First-principles data

Calculations on aqueous [V(H3SiO4)(H2O)5]²⁺ (octahedral, triplet, ligand bound by 1 O, protonated at O ×3; ligand, in any protonation state: silicate) with ωB97M-V/SMD//B3LYP-D4 with no outer waters yield a V–O(ligand) Wiberg bond index of 0.75, a min. V–O(aqua) Wiberg bond order (WBO) of 0.32 and a max Wiberg BO for V–aqua bonds of 0.36.